Computed values

bare Ir(111), ordered monolayer of the amine C4H11N (R-NH2 → RNH2*, R = butyl), 5.24 molecules per nm², 1 per cell
functional: r2SCAN+rVV10 on rev-vdW-DF2 geometries
remark: not checked against measurements
φ (uncoated substrate): 5.64 eV

RuO(cymene) adsorbed on Ru(10-15) precovered with 8.9 O per nm², 1.69 nm² cell, cymene: p-cymene
functional: optB88-vdW//rev-vdW-DF2
remark: the same calculation in rev-vdW-DF2 missed its lab check on clean surfaces; the layer rearranges into a higher form than its reference, and a lower one may exist; the layer has a lower arrangement that the search missed; the search may have missed a lower arrangement of the layer
ΔE_form (ref. Ru(s), CH4(g), H2O(g), H2(g)): 7.04 eV

HCl/Ge(100) at a coverage of 1.6 HCl per nm² (starting from the clean p(2×2) buckled-dimer surface), recoil ejection of H from the surface, PKA: H with 1 H–Ge bond to the surface, depth from topmost atom: 0.51 Å, direction: outward normal, cell: 1.28 nm², temperature: 0 K
functional: HSE06 on r2SCAN geometries
remark: the same calculation in r2SCAN missed its lab check on differences between elements' cohesive energies
E_removal (neutral H to infinite separation, unrelaxed): 3.13 eV

an extra Ru atom in amorphous SrTiO3, Fermi level at mid-gap
functional: PBEsol on r2SCAN geometries
remark: not checked against measurements; a learned potential made the glass
lowest-energy charge state: 1 e

silanol-terminated SiO2 (α-cristobalite, (101) face) with 4.9 single ≡Si–OH sites per nm², N atom (in C9H17N2O3Ti; bonded to 2 C and Ti; one of 2 alike) of the adsorbed product of the step O-Ti(C5H5)(NMe2)2* + O3 → O-Ti(NMe2)2(C5H5O3)* (earlier: TiCp(NMe2)3 binds at O-H and loses NMe2 as HNMe2), adsorption density 0.61 nm⁻²
functional: r2SCAN+rVV10
remark: the product may have lower forms
shortest N–C bond: 1.45 angstrom
longest N–C bond length: 1.46 angstrom
d(N–Ti): 1.86 angstrom
Δz above the uppermost heavy atom of the adsorbate-free surface: 1.7 angstrom

monoclinic ZrO2 [P21/c], Cl on O's site next to interstitial F, in its lowest form at each charge
functional: hybrid DFT (HSE06)
remark: not checked against measurements
minimum principal component of the elastic dipole tensor for q = 0 (positive = expansive): 4.0 eV
median of the three elastic dipole tensor eigenvalues for the defect with charge 0 (positive when the crystal tends to expand): 11.7 eV
highest principal component of the elastic dipole tensor, P_max (charge state 0, positive for expansion of the host): 18.8 eV

short-circuited TaN(111)/Al0.86Sc0.14N(0001)/TaN(111) capacitor with a wurtzite film and N-terminated electrodes, 8 cation layers thick, ordered alloy with zigzag minority-cation chains, rocksalt TaN strained to match the film, abrupt interfaces, single domain, layers numbered from the interface the polarization points away from
functional: r2SCAN+rVV10
remark: not checked against measurements; an electrode reconstructed
layer-resolved density of states at EF for cation layer 1: 0.00021 per eV per cation
layer-resolved density of states at EF for cation layer 2: 3.7e-05 per eV per cation
layer-resolved density of states at EF for cation layer 3: 3e-06 per eV per cation
layer-resolved density of states at EF for cation layer 4: 2.3e-06 per eV per cation
layer-resolved density of states at EF for cation layer 5: 7.9e-06 per eV per cation
layer-resolved density of states at EF for cation layer 6: 6.6e-05 per eV per cation

sapphire (aluminium oxide), defect pair of a F dopant on an O site and a Ca dopant on an Al site, charge +2, spin 1, about C1 symmetry, nucleus: O with 4 Al at 1.88 to 2.13 Å and 1 O at 2.14 Å, 7.11 Å from the atom with the most spin
functional: hybrid DFT (HSE06)
¹⁷O A-tensor eigenvalue of smallest magnitude: 11.0 MHz
intermediate-magnitude principal value of the ¹⁷O hyperfine tensor: 11.1 MHz
¹⁷O A-tensor eigenvalue of largest magnitude: -108 MHz
core-polarization contribution to the ¹⁷O isotropic hyperfine coupling constant: 33.3 MHz

amorphous Ga-Zn oxide (Ga:Zn = 5:1), O atom (bonded to 3 Ga; 3.89 Å from the defect) at interstitial H (charge -1; as a hydroxyl; nearest metals Zn at 2.5 Å, Ga at 2.5 Å, Ga at 2.5 Å, Ga at 2.6 Å and Ga at 2.8 Å)
functional: DFT (r2SCAN)
remark: not checked against measurements; a learned potential made the glass; metals trap two of the electrons; includes a lasting rearrangement of the glass; without the cell's charged background, about 0.2 eV higher per unit of positive charge; with the core hole its sign may differ
initial-state contribution to the O 1s binding energy shift from the average over O atoms in the defect-free film: 0.22 eV
change in the atom's initial-state O 1s binding energy on introducing the defect: 0.11 eV

fourth intermediate in the aqueous cleavage of the Si-O bond of SiF3-OGa(OH)2(H2O) (a cluster model of a silicate of Ga) by F⁻, 3 further explicit waters, etchant at 1 mol/L, associative path; at this point: adduct
functional: B3LYP-D4/C-PCM
Si(central)–O(leaving) bond length: 1.886 angstrom

P21/c HfO2 co-doped with 3.12% La on the cation sublattice and 1.56% H on the anion sublattice, cell and ions relaxed to zero stress, single Hf31LaO63H SQS cell
functional: hybrid DFT (HSE06)
εr^S (static, mean): 17.3
smallest principal component of the clamped static dielectric tensor: 14.6
median principal value of the static relative permittivity tensor, constant strain: 17.9
highest principal static relative permittivity at constant strain: 19.4

wurtzite aluminum nitride [P6_3mc, #186], defect pair of H in an interstitial position and a Zr dopant on an Al site, charge +1, spin 1/2, about Cs symmetry, nucleus: Al with 4 N at 1.88 to 1.90 Å, 3.63 Å from the atom with the most spin
functional: hybrid DFT (HSE06)
remark: this charge is never the stable one
net unpaired spin inside the atomic Voronoi polyhedron: 0.004 electrons
s-projected spin magnetization within the atom's PAW sphere: 0.001 electrons
p-projected spin magnetization within the atom's PAW sphere: 0.001 electrons
atomic d spin population ρd (PAW sphere): 0.001 electrons

GaP (F-43m) with Be on 1.56% of the Ga sites (3.9×10²⁰ cm⁻³), periodic array of neutral dopants, at the undoped r2SCAN lattice, no spin-orbit coupling
functional: DFT (r2SCAN)
remark: not checked against measurements
M_rms·V_cell for dopant scattering of holes (q = 0.50 Å⁻¹, states 0.20 eV from Ev): 20 eV Å³

interstitially incorporated Sc in amorphous Si2N2O, charge state +1, ground-state site in each structural model, averaged over models
functional: DFT (r2SCAN)
remark: a learned potential made the glass; the guest binds to a flaw of the glass in some cells
total magnetization: 0.0 μ_B

CuAl [C2/m, #12], chlorine atoms randomly occupying copper lattice sites, concentration 12% on the copper sublattice, 6.0 per 100 sites overall
functional: r2SCAN on PBEsol geometries
remark: the lattice partly rebuilt itself on relaxing
Fermi-level DOS per atom: 0.23 states/(eV atom)

cubic indium sesquioxide, Ag dopant on an In site, charge -1, spin 1/2, on the In site with 6 O at a mean 2.19 Å, about C2 symmetry, nucleus: In with 6 O at 2.13 to 2.25 Å, 3.43 Å from the atom with the most spin, mean of 2 alike
functional: DD-PBE0 on HSE06 geometries
quadrupolar coupling constant CQ of ¹¹⁵In: 160 MHz
net unpaired spin inside the atomic Voronoi polyhedron: -0.001 electrons

HfS2, P-3m1 phase, with 11.1% of Hf replaced by Ta (1.7 × 10^21 cm^-3), bulk layered host at its undoped r2SCAN+rVV10 lattice constants, regularly spaced neutral dopants, without spin-orbit effects
functional: LAK on r2SCAN+rVV10 geometries
remark: not checked against measurements
total magnetization per dopant atom: 0.99 μ_B
on-site magnetic moment of tantalum: 0.41 μ_B
local magnetic moment on the neighbors of Ta: 0.00 μ_B

N vacancy near the interface of SiO2 on Si3N4 (model 2), 6.3 Å deep in the a-Si3N4 layer measured from interface 2, bonded to 3 Si
functional: hybrid DFT (HSE06)
remark: one site in one model; a metastable level; the glass itself may hold the carrier; the defect moves or rebonds away from this site; not converged with the cell's size; this method missed its lab check
(-1/-2) charge transition level above the VBM of amorphous Si3N4: 4.23 eV
trap depth below the conduction band of amorphous Si3N4, -1/-2 transition: 0.22 eV
(-1/-2) charge transition level above the VBM of amorphous SiO2: 6.83 eV
trap depth below the conduction band of amorphous SiO2, -1/-2 transition: 0.64 eV
(-2/-3) charge transition level above the VBM of amorphous Si3N4: 3.96 eV
trap depth below the conduction band of amorphous Si3N4, -2/-3 transition: 0.48 eV

initially bare rutile SnO2(110) surface at HBr coverage of 0.8 nm⁻², 1.29 nm² slab cell
functional: rev-vdW-DF2//r2SCAN+rVV10
remark: sensitive to the slab's thickness
change in the vacuum level from the unmodified surface, with potentials aligned deep in the slab: -0.05 eV

amorphous gallium zinc oxide with an atomic Ga:Zn ratio of 1:5, 12 O atoms (those within 4 Å of the defect) at an O vacancy (charge +2; the missing O was bonded to 4 Zn; nearest metals Zn at 1.9 Å, Zn at 2.0 Å, Zn at 2.3 Å, Zn at 2.4 Å and Ga at 2.9 Å)
functional: DFT (r2SCAN)
remark: not checked against measurements; a learned potential made the glass; without the cell's charged background, about 0.2 eV higher per unit of positive charge
mean initial-state chemical shift in O 1s binding energy with respect to the same sites in the defect-free host: 0.13 eV

TiN (titanium mononitride) [Fm-3m, #225], Sn diffusing by the vacancy mechanism, N-substitutional, in a pair with V_N, rich limits at Δμi = 0 or zero vacancy formation energy, whichever is reached first, without other compounds
functional: PBEsol on r2SCAN geometries
remark: the same calculation in r2SCAN missed its lab check; diffusion in real samples may be far faster
Ea for diffusion, equilibrium cv, Ti-rich: 2.85 eV
Ea for diffusion, equilibrium cv, N-rich: 5.39 eV

C [Fd-3m], B on C's site next to Sn on C's site, charge 0, spin 1/2, about C3v symmetry, nucleus: C with 4 C at 1.52 to 1.55 Å, 5.47 Å from the atom with the most spin, mean of 3 alike
functional: r2SCAN on HSE06 geometries
net unpaired spin inside the atomic Voronoi polyhedron: 0.006 electrons

amorphous InGaZnO_x (In/Ga/Zn molar ratio 3/1/2), Zn atom (bonded to 4 O; 2.95 Å from the defect) at an O vacancy (charge +2; the missing O was bonded to 2 In and 1 Zn; nearest metals Zn at 2.2 Å, In at 2.6 Å, In at 2.6 Å, Zn at 2.9 Å and In at 3.1 Å)
functional: DFT (r2SCAN)
remark: such values missed their lab check; a learned potential made the glass
⁶⁷Zn quadrupolar coupling constant C_Q: 19.9 MHz
electric field gradient asymmetry parameter: 0.32

substitutional CH at the Se site in a freestanding GaSe monolayer
functional: r2SCAN+rVV10
remark: a lower bound, as the guest's own compounds aren't counted; not checked against measurements
formation energy of the neutral defect under Ga-rich conditions, with C from graphite and H from H2 gas: 1.68 eV
formation energy of the neutral defect under Se-rich conditions, with C from graphite and H from H2 gas: 2.94 eV

W(110) with one threefold-site O atom per two top-layer W atoms (2×1 periodicity), surface W atom (bonded to O and 10 W, and to Cl of the adsorbate; 1.1 Å below the adsorbate-free surface's top heavy atom; one of 2 alike) beside the adsorbed product of the step MoO2Cl2 → MoO2Cl* + Cl*, adsorption density 0.88 nm⁻²
functional: r2SCAN ΔSCF on r2SCAN+rVV10 geometries
remark: its lab check passed, but had no case like this; the product may have lower forms
W 4f7/2 core-level binding energy relative to EF (calibrated against one experimental peak): 31.59 eV
W 4f7/2 binding energy shift relative to the substrate peak: 0.20 eV
initial-state contribution to the W 4f7/2 core-level shift relative to the substrate peak: 0.38 eV
final-state term of ΔEB(W 4f7/2) relative to the substrate peak: -0.18 eV

reaction Si3H8* → SiH3SiH2* + SiH3* on Ru/Si-terminated CsCl-type RuSi(110) precovered with 7.2 Cl per nm², slab cell with a surface area of 0.97 nm²
functional: optB88-vdW//rev-vdW-DF2
remark: the same calculation in rev-vdW-DF2 missed its lab check on clean surfaces' barriers; the surface itself rearranges; the layer rearranges into a higher form than its reference, and a lower one may exist; the clean surface was searched harder than the layer; only an estimate, as no saddle converged
ΔΔE_TS (covered − clean, each vs. gas phase): 1.01 eV

magnesium aluminum oxide spinel [Fd-3m, #227], K in an interstitial position, using elemental reference phases for the atomic chemical potentials
functional: hybrid DFT (HSE06)
remark: a lower state may be missing; not checked against measurements
midgap formation energy: 5.87 eV
defect charge state q (EF at midgap): 1 e
formation energy at the VBM for charge state +1: 2.28 eV

reaction Ti(N(CH3)2)2Cl2* → Ti(N(CH3)2)2Cl* + Cl* on Al-terminated Al3Ti(110) precovered with 8.6 C per nm², slab cell with a surface area of 1.4 nm²
functional: harmonic transition-state theory on rev-vdW-DF2
remark: this method missed its lab check on clean surfaces' barriers; the surface itself rearranges; the layer rearranges into a higher form than its reference, and a lower one may exist; an adsorbed state may be short-lived; the layer rearranges into a lower form than its reference; the layer has a lower arrangement that the search missed; the barrier may be too high, as the path starts above the reactants' lowest state; counts from the reactant's rearranged layer; may include a further rebuilding of the surface; the barrier may be too low, as DFT didn't follow the whole path
log₁₀(k_−1/s⁻¹), reverse step, per site with θ = 1 for each reacting adsorbate, T = 300 °C: 1.1

β-ZrF4 (100) facet, ligand transfer F* + CH3COCl → Cl* + CH3COF, which hands Cl to a top Zr atom (originally bonded to 6 F), 1.54 nm² slab cell
functional: rev-vdW-DF2//r2SCAN+rVV10
remark: r2SCAN+rVV10 missed its lab check on barriers; a higher saddle may lie on the way; a lower path may exist
activation energy from the adsorbed state: 0.96 eV
apparent activation barrier relative to the separated reactants: -0.07 eV
ETS − E_products(ads): 0.09 eV
effective activation energy Ea,eff (largest uphill climb from any state to a later one, desorption included): 1.20 eV

the reaction SiH2I2* → SiH2I* + I* on Si-terminated NiSi2(111) precovered with 7.8 Cl per nm², 1.15 nm² cell
functional: harmonic transition-state theory on RPBE//rev-vdW-DF2
remark: the barrier may be too high, as the path starts above the reactants' lowest state; the surface itself rearranges; the layer rearranges into a higher form than its reference, and a lower one may exist
log10(sr) at 300 °C, with sr the reactive sticking coefficient without blocking by the layer: -44.0

ordered AlSb0.125As0.875 [F-43m, #216], Mg dopant on an Al site, ordered alloy, 16e Wyckoff site, As3Sb1 coordination, average bond length 2.49 Å, chemical potentials of the pure elements
functional: hybrid DFT (HSE06)
remark: not checked against measurements
midgap formation energy: 0.60 eV
defect charge state q (EF at midgap): -1 e
formation energy at the VBM for charge state 0: 1.05 eV
formation energy at the VBM for charge state -1: 1.44 eV

Al-substituted wurtzite ZnO (cation-site fraction 4.17%) with compensating cation vacancies (cation-site fraction 2.08%), cell and ions relaxed to zero stress, single Zn45Al2O48 SQS cell
functional: hybrid DFT (HSE06)
remark: not checked against measurements
static dielectric constant perpendicular to c at fixed strain: 8.14
static dielectric tensor component ε33 at fixed strain: 8.99